## Na2Pd3P3 (space group No. 71)
r²SCAN results
calculated band gap: 0.00 eV